Computed values

Task: estimate the r2SCAN+rVV10 + harmonic transition-state theory on rescaled r2SCAN geometries and vibrations result for B migration by the interstitial mechanism in PtAl2 (Fm-3m) (at rest B takes a site of Pt and pushes that atom out, under 1 bar each of B2H6 and H2, as if the solution stayed dilute and no compound formed) (remark: not checked against measurements; the lowest interstitial has a host atom off its site, which may take a high barrier to reach; in the undisturbed crystal it would dissolve less, bind to vacancies much more strongly and perhaps move faster; reaching this path from the most stable site may cost more).
Answer: log10 of the permeability in atoms/(m s) (100 °C) -8.7 and log10 of the permeability in atoms/(m s) (400 °C) 7.8